Relaxed structures from a DFT study of C on Si's site next to interstitial F in SiC (P63mc)

They can include metastable forms and reference structures, such as a clean host or a free molecule. Learned potentials proposed many of the starting structures, and made any amorphous part.

A periodic cell (C81FSi79, charge -1), relaxed in HSE06:
161
Lattice="-6.1558 10.6622 0 7.6948 -2.6655 -10.0772 -12.3116 -5.3311 0" pbc="T T T"
Si 1.566 -2.696 -10.06
Si 4.587 -2.7 -10.061
Si -7.703 2.659 -10.075
Si -4.602 2.718 -10.074
Si -1.552 2.714 -10.073
Si 1.54 2.663 -10.075
C -3.078 5.315 -10.052
Si 0.032 -5.364 -10.039
Si 3.082 0.032 -10.05
Si -0.035 5.299 -10.042
C -3.079 5.324 -8.39
C -6.157 -5.335 -8.193
C -3.079 -5.335 -8.19
C -7.695 -2.662 -8.195
C -4.617 -2.666 -8.192
C -1.538 -2.667 -8.196
C 1.534 -2.662 -8.177
C 4.62 -2.662 -8.176
C -9.238 -0.001 -8.189
C -6.155 0.005 -8.192
C -3.076 0.001 -8.193
C 0.003 0.001 -8.192
C 3.081 0.017 -8.165
C -10.775 2.665 -8.186
C -7.701 2.664 -8.186
C -4.619 2.666 -8.193
C -1.535 2.665 -8.19
C 1.543 2.666 -8.183
C -6.174 5.321 -8.162
C 0.014 5.322 -8.164
Si -4.619 -6.219 -7.556
Si -6.16 -3.556 -7.565
Si -3.074 -3.557 -7.564
Si -0.004 -3.557 -7.553
Si -7.696 -0.888 -7.563
Si -4.616 -0.886 -7.557
Si -1.535 -0.892 -7.564
Si 1.543 -0.885 -7.554
Si 4.617 -0.886 -7.55
Si -9.237 1.775 -7.554
Si -6.157 1.783 -7.56
Si -3.078 1.781 -7.565
Si 0.002 1.778 -7.558
Si -4.605 4.451 -7.601
Si -1.553 4.451 -7.602
Si -3.079 7.088 -7.608
Si 0 7.105 -7.554
Si 3.082 1.786 -7.543
Si -7.703 4.437 -7.542
Si 1.542 4.438 -7.545
C -7.692 -6.219 -5.654
C -6.164 -3.559 -5.679
C -3.071 -3.559 -5.678
C -9.231 -3.548 -5.651
C -10.774 -0.891 -5.654
C -7.702 -0.891 -5.675
C -4.618 -0.887 -5.667
C -1.53 -0.893 -5.676
C 1.543 -0.887 -5.661
C -12.309 1.779 -5.661
C -9.235 1.776 -5.659
C -6.157 1.787 -5.672
C -3.077 1.782 -5.678
C 0.001 1.778 -5.662
C -10.773 4.445 -5.658
C -4.604 4.452 -5.692
C -1.553 4.452 -5.691
C -6.161 7.11 -5.66
C -3.079 7.093 -5.692
C -7.702 4.442 -5.65
Si -4.618 -2.68 -5.065
Si -3.063 0.004 -5.05
Si -9.231 -5.328 -5.033
Si -6.153 -5.325 -5.027
Si -10.771 -2.666 -5.029
Si -7.687 -2.661 -5.025
Si -1.545 -2.664 -5.029
Si -9.235 -0.003 -5.034
Si -6.17 0.006 -5.047
Si 0.002 -0.002 -5.038
Si -10.772 2.667 -5.035
Si -7.695 2.666 -5.031
Si -4.614 2.67 -5.046
Si -1.543 2.671 -5.05
Si -9.238 5.338 -5.024
Si -6.153 5.331 -5.047
Si -3.08 5.331 -5.044
Si -0.007 5.331 -5.049
Si -4.617 7.992 -5.049
Si -1.543 7.993 -5.048
C -4.618 -2.739 -3.228
C -12.318 0.002 -3.156
C -6.227 0.032 -3.197
C -3.008 0.031 -3.2
C 0.016 -0.001 -3.151
C -13.855 2.665 -3.154
C -4.616 2.672 -3.159
C -1.531 2.681 -3.156
C -6.154 5.33 -3.154
C -3.078 5.334 -3.154
C -4.618 7.996 -3.154
C -9.229 -5.332 -3.146
C -10.769 -2.665 -3.141
C -7.685 -2.666 -3.137
C -9.25 -0.001 -3.147
C -10.775 2.668 -3.148
C -7.704 2.676 -3.142
C -12.309 5.331 -3.13
C -9.239 5.334 -3.128
C -7.704 7.996 -3.14
Si -10.767 -4.445 -2.518
Si -7.694 -4.437 -2.51
Si -12.309 -1.773 -2.521
Si -9.218 -1.781 -2.515
Si -6.104 -1.785 -2.486
Si -3.13 -1.786 -2.487
Si -13.853 0.891 -2.523
Si -10.779 0.888 -2.523
Si -7.71 0.893 -2.532
Si -4.617 0.867 -2.514
Si -1.525 0.893 -2.538
Si -15.394 3.554 -2.521
Si -12.313 3.559 -2.52
Si -9.237 3.563 -2.515
Si -6.15 3.552 -2.52
Si -3.082 3.553 -2.524
Si -10.773 6.247 -2.496
Si -7.693 6.225 -2.515
Si -4.619 6.219 -2.524
Si -6.171 8.881 -2.521
F -4.617 -0.887 -1.864
C -10.778 -4.448 -0.623
C -12.306 -1.783 -0.625
C -9.199 -1.784 -0.618
C -13.842 0.903 -0.627
C -10.771 0.889 -0.627
C -7.686 0.872 -0.628
C -1.553 0.863 -0.632
C -4.616 0.963 -0.575
C -15.403 3.55 -0.624
C -12.297 3.587 -0.625
C -9.247 3.579 -0.621
C -6.155 3.562 -0.621
C -3.07 3.568 -0.624
C -13.865 6.205 -0.615
C -7.683 6.209 -0.618
C -4.618 6.22 -0.627
C -10.773 6.418 -0.552
C -6.192 8.879 -0.621
C -6.046 -1.921 -0.5
C -9.346 8.74 -0.5
Si -10.758 -2.67 -0.002
Si -15.384 0.01 -0.005
Si -12.31 -0.001 -0.002
Si -9.224 -0.004 -0.006
Si -0.012 -0.005 -0.003
Si -13.846 2.684 -0.002
Si -10.772 2.672 -0.003
Si -7.691 2.667 -0.005
Si -1.544 2.651 -0.006
Si -4.637 7.995 -0.002

A periodic cell (C81FSi79, net moment 1 μB), relaxed in HSE06:
161
Lattice="-6.1558 10.6622 0 7.6948 -2.6655 -10.0772 -12.3116 -5.3311 0" pbc="T T T"
Si -3.105 -5.361 -10.071
Si -0.022 -5.344 -10.063
Si -4.624 -2.675 -10.07
Si -1.547 -2.68 -10.061
Si -6.169 -0.002 -10.069
Si -3.082 0 -10.062
Si 0.007 -0.002 -10.061
Si -7.736 2.657 -10.07
Si -4.638 2.663 -10.062
Si -1.542 2.677 -10.065
Si 1.536 2.676 -10.073
F -10.443 2.871 -8.946
C -6.165 -5.386 -8.188
C -3.179 -5.44 -8.15
C 4.696 -2.806 -8.241
C -7.708 -2.674 -8.191
C -4.637 -2.688 -8.182
C -1.562 -2.702 -8.177
C 1.543 -2.684 -8.192
C -9.286 0.019 -8.185
C -6.189 -0.008 -8.18
C -3.095 -0.005 -8.179
C -0.007 -0.012 -8.18
C 3.086 -0.041 -8.193
C -4.668 2.656 -8.177
C -1.555 2.683 -8.184
C 1.508 2.689 -8.19
C -6.198 5.306 -8.176
C -3.118 5.312 -8.201
C -0.084 5.472 -8.237
C -7.842 2.632 -8.148
C -0.196 6.997 -7.985
Si -6.172 -3.586 -7.554
Si -3.116 -3.617 -7.552
Si -0.008 -3.577 -7.559
Si 4.64 -0.97 -7.578
Si -7.731 -0.888 -7.552
Si -4.64 -0.9 -7.558
Si -1.555 -0.907 -7.562
Si 1.537 -0.907 -7.567
Si -3.104 1.782 -7.559
Si -0.017 1.778 -7.566
Si 3.067 1.769 -7.569
Si -4.649 4.432 -7.554
Si -1.564 4.474 -7.575
Si 1.478 4.502 -7.575
Si -3.065 7.076 -7.578
Si -6.231 1.772 -7.545
Si -7.754 4.41 -7.533
Si -4.778 -6.374 -7.357
Si -9.446 1.714 -7.353
C -11.488 2.254 -7.083
C -7.663 -6.218 -5.686
C -9.232 -3.554 -5.679
C -6.159 -3.558 -5.658
C -3.072 -3.549 -5.66
C -10.755 -0.862 -5.684
C -7.7 -0.889 -5.654
C -4.622 -0.889 -5.668
C -1.536 -0.885 -5.674
C 1.551 -0.891 -5.678
C -3.068 1.793 -5.67
C 0.005 1.788 -5.678
C -4.604 4.451 -5.66
C -1.507 4.488 -5.681
C -6.136 7.108 -5.668
C -3.023 7.115 -5.683
C -6.145 1.781 -5.649
C -12.114 1.891 -5.643
C -7.688 4.445 -5.633
C -9.174 1.78 -5.514
C -10.741 4.491 -5.517
Si -1.53 -2.664 -5.063
Si -3.08 0.006 -5.065
Si 0.007 0.005 -5.072
Si 3.102 -0.008 -5.078
Si -12.257 0.063 -5.073
Si -13.768 2.681 -5.074
Si -1.524 2.698 -5.069
Si 1.545 2.69 -5.078
Si -4.581 7.992 -5.066
Si -6.152 -5.318 -4.993
Si -7.698 -2.668 -5.039
Si -4.619 -2.667 -5.045
Si -9.22 -0.004 -4.989
Si -6.158 0.001 -5.037
Si -7.653 2.675 -4.984
Si -4.606 2.673 -5.04
Si -6.144 5.335 -5.033
Si -3.056 5.345 -5.046
Si -9.206 5.361 -4.99
Si -10.677 2.721 -4.864
C -9.205 -5.34 -3.201
C -4.623 -2.669 -3.158
C -10.765 -2.636 -3.201
C -12.295 0.026 -3.165
C -3.086 0.001 -3.185
C 0.01 0.007 -3.179
C -13.82 2.666 -3.166
C -1.532 2.69 -3.184
C -3.065 5.338 -3.152
C -7.694 7.994 -3.18
C -4.592 7.991 -3.181
C -7.701 -2.669 -3.144
C -9.229 -0.006 -3.109
C -6.159 -0.001 -3.147
C -7.67 2.678 -3.101
C -4.607 2.671 -3.148
C -12.317 5.337 -3.113
C -9.214 5.344 -3.108
C -6.142 5.337 -3.141
C -10.735 2.687 -3.026
Si -10.722 -4.413 -2.631
Si -3.082 -1.779 -2.554
Si -1.561 0.912 -2.598
Si -6.144 8.859 -2.594
Si -7.7 -4.443 -2.504
Si -12.303 -1.763 -2.544
Si -9.236 -1.781 -2.503
Si -6.162 -1.78 -2.518
Si -13.837 0.896 -2.524
Si -10.762 0.891 -2.48
Si -7.689 0.891 -2.496
Si -4.619 0.89 -2.529
Si -15.372 3.555 -2.543
Si -12.305 3.561 -2.482
Si -9.199 3.575 -2.455
Si -6.136 3.563 -2.496
Si -3.069 3.561 -2.524
Si -10.77 6.222 -2.503
Si -7.681 6.228 -2.509
Si -4.603 6.224 -2.52
C -10.72 -4.412 -0.788
C -1.56 0.896 -0.71
C -9.254 8.874 -0.673
C -6.159 8.868 -0.705
C -12.315 -1.782 -0.639
C -9.256 -1.791 -0.602
C -6.176 -1.787 -0.624
C -13.851 0.888 -0.625
C -10.777 0.881 -0.595
C -7.699 0.883 -0.605
C -4.619 0.88 -0.636
C -3.071 3.548 -0.623
C -15.396 3.554 -0.638
C -12.323 3.552 -0.597
C -9.223 3.562 -0.579
C -6.146 3.558 -0.605
C -13.876 6.208 -0.603
C -10.786 6.213 -0.613
C -7.694 6.23 -0.62
C -4.616 6.229 -0.62
Si 0.025 0.018 -0.447
Si -6.158 -0.011 -0.001
Si -3.075 -0.026 -0.05
Si -4.61 2.654 -0.001
Si -1.53 2.652 -0.009
Si -3.078 5.33 -0.002
Si -10.79 7.99 -0.011
Si -7.715 8.018 -0.043
Si -4.624 8.012 -0.006

A periodic cell (C81FSi79, charge +1), relaxed in HSE06:
161
Lattice="-6.1558 10.6622 0 7.6948 -2.6655 -10.0772 -12.3116 -5.3311 0" pbc="T T T"
Si -0.022 -5.343 -10.065
Si -4.621 -2.671 -10.076
Si -1.544 -2.677 -10.066
Si 1.538 -2.677 -10.076
Si -6.166 -0.002 -10.074
Si -3.082 0 -10.068
Si 0.005 -0.002 -10.065
Si 3.088 -0.006 -10.075
Si -4.637 2.661 -10.067
Si -1.545 2.676 -10.068
Si 1.542 2.677 -10.07
F -10.477 2.848 -8.969
C -6.162 -5.379 -8.193
C -3.173 -5.436 -8.158
C -7.706 -2.672 -8.193
C -4.633 -2.685 -8.187
C -1.558 -2.699 -8.181
C 1.55 -2.683 -8.191
C -9.279 0.018 -8.19
C -6.186 -0.007 -8.185
C -3.091 -0.002 -8.183
C -0.006 -0.009 -8.183
C 3.09 -0.04 -8.19
C -7.835 2.636 -8.155
C -4.667 2.654 -8.181
C -1.55 2.686 -8.186
C 1.511 2.692 -8.187
C -6.198 5.307 -8.178
C -3.124 5.308 -8.203
C -0.08 5.514 -8.182
C -1.421 7.839 -8.185
C -0.207 6.99 -7.803
Si -6.168 -3.576 -7.556
Si -3.112 -3.609 -7.554
Si -0.008 -3.576 -7.558
Si -7.721 -0.89 -7.553
Si -4.636 -0.897 -7.56
Si -1.553 -0.905 -7.562
Si 1.537 -0.903 -7.565
Si 4.646 -0.948 -7.565
Si -3.104 1.782 -7.559
Si -0.015 1.778 -7.565
Si 3.072 1.772 -7.566
Si -4.657 4.426 -7.553
Si -1.583 4.467 -7.572
Si 1.5 4.497 -7.563
Si -3.08 7.062 -7.573
Si -6.224 1.769 -7.547
Si -7.749 4.413 -7.534
Si -4.757 -6.327 -7.372
Si -9.397 1.708 -7.369
C -11.405 2.301 -7.128
C -7.664 -6.215 -5.683
C -9.23 -3.553 -5.679
C -6.159 -3.557 -5.661
C -3.074 -3.551 -5.662
C -10.753 -0.864 -5.68
C -7.697 -0.888 -5.655
C -4.623 -0.889 -5.669
C -1.537 -0.886 -5.673
C 1.549 -0.89 -5.677
C -6.147 1.78 -5.651
C -3.072 1.79 -5.67
C 0.005 1.787 -5.677
C -12.168 1.86 -5.707
C -4.608 4.449 -5.658
C -1.514 4.479 -5.686
C -6.141 7.107 -5.668
C -3.035 7.112 -5.687
C -7.691 4.444 -5.634
C -9.177 1.777 -5.527
C -10.744 4.492 -5.529
Si -1.533 -2.665 -5.063
Si -12.265 0.033 -5.074
Si -3.082 0.003 -5.066
Si 0.005 0.004 -5.07
Si 3.097 -0.004 -5.077
Si -13.799 2.689 -5.075
Si -1.529 2.689 -5.068
Si 1.546 2.684 -5.077
Si -4.592 7.994 -5.066
Si -6.153 -5.312 -4.992
Si -7.697 -2.667 -5.038
Si -4.618 -2.666 -5.045
Si -9.215 -0.006 -4.988
Si -6.154 0.001 -5.034
Si -7.653 2.675 -4.985
Si -4.608 2.67 -5.037
Si -6.147 5.335 -5.03
Si -3.063 5.341 -5.044
Si -9.204 5.362 -4.989
Si -10.683 2.718 -4.913
C -9.203 -5.339 -3.203
C -4.623 -2.668 -3.156
C -10.764 -2.634 -3.202
C -12.297 0.026 -3.175
C -3.087 -0.001 -3.183
C 0.01 0.007 -3.173
C -13.822 2.664 -3.176
C -1.534 2.689 -3.185
C -3.067 5.337 -3.154
C -7.697 7.993 -3.179
C -4.594 7.99 -3.182
C -7.699 -2.668 -3.145
C -9.227 -0.005 -3.113
C -6.155 0 -3.142
C -10.752 2.678 -3.069
C -7.673 2.676 -3.105
C -4.609 2.668 -3.142
C -12.316 5.338 -3.117
C -9.215 5.345 -3.107
C -6.146 5.338 -3.136
Si -10.717 -4.41 -2.635
Si -3.083 -1.779 -2.555
Si -1.565 0.913 -2.601
Si -6.146 8.855 -2.598
Si -7.699 -4.441 -2.506
Si -12.303 -1.765 -2.549
Si -9.234 -1.78 -2.505
Si -6.162 -1.779 -2.518
Si -13.839 0.895 -2.529
Si -10.762 0.889 -2.491
Si -7.687 0.891 -2.497
Si -4.614 0.887 -2.522
Si -15.375 3.555 -2.548
Si -12.308 3.562 -2.492
Si -9.206 3.57 -2.473
Si -6.139 3.562 -2.495
Si -3.071 3.561 -2.524
Si -10.771 6.223 -2.504
Si -7.682 6.232 -2.503
Si -4.605 6.223 -2.521
C -10.711 -4.406 -0.792
C -1.559 0.895 -0.711
C -9.255 8.874 -0.664
C -6.159 8.869 -0.706
C -12.313 -1.78 -0.644
C -9.253 -1.788 -0.606
C -6.175 -1.786 -0.624
C -13.849 0.889 -0.631
C -10.775 0.884 -0.605
C -7.694 0.884 -0.606
C -4.604 0.875 -0.611
C -3.07 3.55 -0.624
C -15.394 3.554 -0.643
C -12.322 3.552 -0.607
C -9.227 3.561 -0.592
C -6.146 3.559 -0.603
C -13.873 6.209 -0.606
C -10.786 6.213 -0.615
C -7.692 6.244 -0.597
C -4.615 6.23 -0.621
Si 0.039 0.025 -0.481
Si -10.796 -2.69 -0.003
Si -3.06 -0.036 -0.047
Si -1.528 2.657 -0.017
Si -15.424 5.323 -0.001
Si -3.075 5.332 -0.005
Si -10.797 7.986 -0.013
Si -7.716 8.035 -0.041
Si -4.619 8.011 -0.014

A periodic cell (C81FSi79, charge -1), relaxed in HSE06:
161
Lattice="-6.1558 10.6622 0 7.6948 -2.6655 -10.0772 -12.3116 -5.3311 0" pbc="T T T"
Si -3.105 -5.37 -10.069
Si -0.022 -5.345 -10.063
Si -4.623 -2.677 -10.07
Si -1.546 -2.682 -10.063
Si -6.168 -0.004 -10.071
Si -3.081 0 -10.065
Si 0.007 -0.003 -10.064
Si -7.754 2.656 -10.076
Si -4.64 2.663 -10.064
Si -1.536 2.683 -10.067
F -10.393 3.161 -8.895
C -6.162 -5.384 -8.189
C 4.685 -2.792 -8.236
C -7.704 -2.677 -8.191
C -4.634 -2.684 -8.182
C -1.556 -2.692 -8.179
C 1.546 -2.686 -8.192
C -9.279 0.009 -8.181
C -6.188 -0.007 -8.181
C -3.094 -0.004 -8.181
C -0.005 -0.01 -8.183
C 3.086 -0.04 -8.196
C -4.668 2.657 -8.179
C -1.555 2.682 -8.184
C 1.511 2.684 -8.192
C -6.192 5.307 -8.177
C -3.11 5.314 -8.198
C -0.075 5.448 -8.227
C -0.091 7.051 -8.219
C -3.16 -5.399 -8.139
C -7.845 2.635 -8.149
Si -6.167 -3.591 -7.556
Si -0.003 -3.573 -7.56
Si 4.64 -0.981 -7.586
Si -7.728 -0.893 -7.552
Si -4.639 -0.898 -7.559
Si -1.551 -0.903 -7.564
Si 1.541 -0.908 -7.57
Si -3.101 1.784 -7.562
Si -0.016 1.78 -7.569
Si 3.067 1.765 -7.572
Si -4.641 4.436 -7.556
Si -1.546 4.483 -7.57
Si 1.47 4.498 -7.581
Si -3.046 7.084 -7.575
Si -3.105 -3.603 -7.549
Si -6.234 1.774 -7.548
Si -7.755 4.419 -7.536
Si -4.773 -6.392 -7.377
Si -9.444 1.705 -7.349
C -11.488 2.256 -7.141
C -7.664 -6.218 -5.688
C -9.231 -3.558 -5.68
C -6.156 -3.56 -5.659
C -3.069 -3.545 -5.655
C -10.752 -0.872 -5.683
C -7.697 -0.893 -5.654
C -4.622 -0.889 -5.668
C -1.536 -0.886 -5.677
C 1.551 -0.893 -5.68
C -6.146 1.779 -5.651
C -3.069 1.79 -5.672
C 0.005 1.786 -5.68
C -12.113 1.878 -5.694
C -4.605 4.449 -5.66
C -1.514 4.482 -5.675
C -6.137 7.107 -5.667
C -3.028 7.109 -5.677
C -7.689 4.443 -5.633
C -9.176 1.771 -5.512
C -10.741 4.486 -5.527
Si -1.527 -2.662 -5.054
Si -3.079 0.005 -5.062
Si 0.007 0.002 -5.071
Si 3.103 -0.012 -5.076
Si -12.258 0.063 -5.092
Si -13.761 2.672 -5.096
Si -1.525 2.697 -5.068
Si 1.546 2.683 -5.074
Si -4.58 7.99 -5.064
Si -6.151 -5.324 -4.999
Si -7.697 -2.673 -5.04
Si -4.617 -2.667 -5.042
Si -9.221 -0.011 -4.989
Si -6.158 -0.001 -5.037
Si -7.656 2.672 -4.986
Si -4.606 2.671 -5.041
Si -6.145 5.333 -5.033
Si -3.057 5.342 -5.043
Si -9.21 5.358 -4.995
Si -10.691 2.711 -4.884
C -9.211 -5.342 -3.197
C -4.621 -2.668 -3.157
C -10.766 -2.647 -3.193
C -12.294 0.024 -3.173
C -3.085 0 -3.185
C 0.004 0.003 -3.188
C -13.816 2.662 -3.176
C -4.608 2.669 -3.151
C -1.532 2.688 -3.186
C -7.688 7.997 -3.171
C -4.593 7.991 -3.18
C -7.7 -2.672 -3.145
C -9.229 -0.011 -3.11
C -6.159 -0.003 -3.15
C -7.671 2.675 -3.104
C -12.318 5.336 -3.116
C -9.215 5.344 -3.112
C -6.143 5.337 -3.142
C -3.067 5.336 -3.15
C -10.738 2.683 -3.039
Si -10.741 -4.43 -2.608
Si -1.556 0.91 -2.59
Si -6.138 8.87 -2.575
Si -7.704 -4.447 -2.505
Si -12.303 -1.765 -2.545
Si -9.238 -1.787 -2.502
Si -6.161 -1.782 -2.517
Si -3.079 -1.778 -2.542
Si -13.835 0.894 -2.529
Si -10.764 0.888 -2.486
Si -7.688 0.888 -2.497
Si -4.618 0.887 -2.524
Si -15.37 3.55 -2.546
Si -12.305 3.558 -2.488
Si -9.202 3.573 -2.462
Si -6.137 3.562 -2.497
Si -3.069 3.558 -2.524
Si -10.77 6.221 -2.504
Si -7.681 6.229 -2.503
Si -4.605 6.224 -2.519
C -10.761 -4.441 -0.771
C -1.581 0.913 -0.718
C -9.253 8.873 -0.668
C -6.146 8.861 -0.687
C -12.316 -1.782 -0.639
C -9.255 -1.794 -0.605
C -6.175 -1.789 -0.623
C -13.85 0.886 -0.627
C -10.777 0.88 -0.599
C -7.699 0.881 -0.606
C -4.619 0.876 -0.641
C -15.393 3.548 -0.639
C -3.075 3.55 -0.625
C -12.323 3.551 -0.601
C -9.225 3.562 -0.583
C -6.147 3.557 -0.608
C -13.883 6.205 -0.604
C -10.788 6.213 -0.613
C -7.696 6.234 -0.625
C -4.617 6.226 -0.62
Si -0.065 -0.015 -0.305
Si -6.151 -0.01 -0.002
Si -3.054 -0.031 -0.016
Si -4.611 2.645 -0.005
Si -1.536 2.654 -0.01
Si -6.166 5.344 0.001
Si -3.08 5.328 -0.003
Si -10.782 7.993 -0.008
Si -7.706 8.044 -0.003
Si -4.622 8.007 -0.002

A periodic cell (C81FSi79), relaxed in HSE06:
161
Lattice="-6.1558 10.6622 0 7.6948 -2.6655 -10.0772 -12.3116 -5.3311 0" pbc="T T T"
Si 1.565 -2.696 -10.06
Si 4.588 -2.7 -10.061
Si 3.082 0.033 -10.05
Si -7.703 2.658 -10.075
Si -4.602 2.716 -10.074
Si -1.551 2.712 -10.073
Si 1.541 2.663 -10.076
C -3.077 5.312 -10.052
Si 0.03 -5.365 -10.04
Si -0.033 5.299 -10.044
C -3.079 5.324 -8.393
C -6.157 -5.335 -8.194
C -3.079 -5.335 -8.191
C -7.695 -2.662 -8.196
C -4.617 -2.667 -8.193
C -1.538 -2.667 -8.197
C 1.534 -2.662 -8.178
C 4.62 -2.662 -8.178
C -9.238 -0.001 -8.19
C -6.155 0.005 -8.193
C -3.076 0 -8.194
C 0.003 0.001 -8.193
C 3.081 0.017 -8.166
C -10.775 2.665 -8.188
C -7.701 2.663 -8.187
C -4.619 2.666 -8.194
C -1.535 2.665 -8.192
C 1.543 2.666 -8.185
C -6.173 5.321 -8.163
C 0.013 5.323 -8.166
Si -4.619 -6.22 -7.557
Si -6.16 -3.557 -7.567
Si -3.073 -3.558 -7.565
Si -0.004 -3.557 -7.554
Si -7.696 -0.888 -7.564
Si -4.616 -0.887 -7.559
Si -1.535 -0.893 -7.565
Si 1.543 -0.885 -7.555
Si 4.617 -0.886 -7.551
Si -9.237 1.774 -7.555
Si -6.157 1.782 -7.561
Si -3.078 1.78 -7.566
Si 0.002 1.777 -7.559
Si -4.605 4.45 -7.602
Si -1.553 4.449 -7.603
Si -3.079 7.088 -7.609
Si 0.001 7.105 -7.554
Si 3.082 1.785 -7.543
Si -7.704 4.436 -7.543
Si 1.543 4.437 -7.546
C -7.692 -6.219 -5.656
C -6.164 -3.56 -5.68
C -3.071 -3.559 -5.679
C -9.231 -3.548 -5.652
C -10.774 -0.891 -5.657
C -7.702 -0.892 -5.676
C -4.617 -0.888 -5.669
C -1.53 -0.894 -5.677
C 1.543 -0.888 -5.662
C -12.31 1.779 -5.662
C -9.235 1.776 -5.66
C -6.157 1.786 -5.673
C -3.077 1.782 -5.679
C 0.001 1.778 -5.663
C -10.773 4.445 -5.659
C -7.702 4.442 -5.651
C -4.604 4.451 -5.693
C -1.553 4.451 -5.693
C -6.161 7.11 -5.662
C -3.079 7.093 -5.694
Si -4.617 -2.681 -5.067
Si -3.063 0.004 -5.052
Si -1.543 2.672 -5.051
Si -4.617 7.993 -5.05
Si -9.231 -5.328 -5.035
Si -6.153 -5.326 -5.028
Si -10.771 -2.665 -5.031
Si -7.687 -2.661 -5.027
Si -1.545 -2.664 -5.031
Si -9.234 -0.002 -5.035
Si -6.169 0.006 -5.05
Si 0.002 -0.002 -5.04
Si -10.772 2.667 -5.036
Si -7.695 2.666 -5.032
Si -4.613 2.67 -5.048
Si -9.238 5.337 -5.026
Si -6.152 5.331 -5.048
Si -3.08 5.332 -5.045
Si -0.006 5.332 -5.05
Si -1.542 7.993 -5.049
C -4.619 -2.741 -3.229
C -12.318 0.002 -3.158
C -6.227 0.03 -3.199
C -3.007 0.031 -3.202
C 0.016 -0.001 -3.152
C -13.855 2.665 -3.155
C -4.616 2.672 -3.16
C -1.531 2.681 -3.157
C -6.154 5.33 -3.156
C -3.078 5.334 -3.155
C -4.618 7.996 -3.156
C -9.229 -5.332 -3.147
C -10.769 -2.665 -3.143
C -7.685 -2.667 -3.138
C -9.249 -0.002 -3.149
C -10.775 2.667 -3.149
C -7.703 2.676 -3.143
C -12.309 5.33 -3.131
C -9.239 5.333 -3.13
C -7.705 7.996 -3.141
Si -10.767 -4.444 -2.518
Si -7.694 -4.437 -2.511
Si -12.308 -1.772 -2.522
Si -9.218 -1.78 -2.516
Si -6.104 -1.785 -2.487
Si -3.13 -1.786 -2.49
Si -13.853 0.892 -2.524
Si -10.779 0.889 -2.523
Si -7.71 0.894 -2.531
Si -4.616 0.869 -2.515
Si -1.524 0.895 -2.538
Si -15.394 3.554 -2.522
Si -12.313 3.559 -2.521
Si -9.237 3.563 -2.516
Si -6.15 3.553 -2.521
Si -3.081 3.554 -2.524
Si -10.773 6.246 -2.496
Si -7.693 6.224 -2.516
Si -4.619 6.22 -2.525
Si -6.17 8.882 -2.522
F -4.617 -0.888 -1.867
C -10.777 -4.448 -0.624
C -12.306 -1.783 -0.626
C -9.199 -1.784 -0.619
C -13.842 0.903 -0.629
C -10.771 0.889 -0.628
C -7.685 0.872 -0.629
C -1.554 0.863 -0.633
C -4.616 0.964 -0.577
C -15.402 3.551 -0.626
C -12.297 3.587 -0.626
C -9.247 3.579 -0.623
C -6.155 3.562 -0.623
C -3.07 3.568 -0.626
C -13.865 6.205 -0.617
C -7.684 6.209 -0.62
C -4.618 6.221 -0.628
C -10.773 6.42 -0.552
C -6.193 8.88 -0.623
C -6.045 -1.922 -0.5
C -9.35 8.74 -0.501
Si -10.759 -2.671 -0.002
Si -15.383 0.01 -0.006
Si -12.31 -0.001 -0.003
Si -9.224 -0.005 -0.006
Si -0.012 -0.006 -0.003
Si -13.846 2.683 -0.003
Si -10.772 2.671 -0.003
Si -7.691 2.667 -0.005
Si -1.544 2.651 -0.007
Si -4.636 7.994 -0.003
